r2SCAN predicts that an Er-on-Si substitution (ErSi) in β-silicon nitride in #176 has a Bader charge on Er for defect charge state q = 0 of 2.01 e and a Bader charge on Er for defect charge state q = -1 of 1.95 e.
r2SCAN gives Er on C's site in 4H-SiC in P63mc (on the 2a site with 4 Si neighbours at a mean 1.89 Å) a Bader charge on Er for defect charge state q = +5 of 1.71 e, a Bader charge on Er for defect charge state q = +4 of 1.60 e, a Bader charge on Er for defect charge state q = +3 of 1.25 e, a Bader charge on Er for defect charge state q = +2 of 1.17 e, a Bader charge on Er for defect charge state q = +1 of 1.11 e and a Bader charge on Er for defect charge state q = -1 of 1.31 e.
r2SCAN predicts that an Er-on-Zn substitution (ErZn) in indium gallium zinc oxide in #160 has a Bader charge on Er for defect charge state q = +1 of 2.14 e.
r2SCAN gives Er incorporated on the Ge sublattice in ordered Ge<sub>0.25</sub>Si<sub>0.75</sub> in P-4m2, #115 (alloy with ordered site occupancies) (remark: this charge state isn't settled; may be far off, from a poor partition) a Bader charge on Er for defect charge state q = +1 of 1.49 e.